Simulation summary

Formula & Functional & Remark & Energy required to break the bond at T = 0 K [eV] \\
\hline
dissociation of MoF₄Cl into MoF₃Cl and F in the gas phase & PBE0-D3(BJ)//ωB97X-D3(BJ) & not checked against measurements & 3.77 \\
dissociation of WH₂F into WHF and H in the gas phase & PBE0-D3(BJ)//ωB97X-D3(BJ) & not checked against measurements & 2.94 \\